First-principles data

1. HfAgAu$_{3}$ in #38: PET-MAD-S 1.6 (machine-learned potential) compression modulus 124 GPa
2. Zr$_{4}$Ir$_{4}$SiGe$_{3}$ in #6: GGA-PBEsol compression modulus 206 GPa